When tetragonal Mo$_{5}$RuAl$_{2}$ (P-4m2, no. 115) (-1.6% biaxial strain in the (110) plane) is calculated with SevenNet-0 (machine-learned potential), the average volume per atom is 15 Å³/atom. We ran r2SCAN meta-GGA on trigonal TiNbWC$_{3}$ (P3m1, no. 156) and found that its average volume per atom is 11 Å³/atom.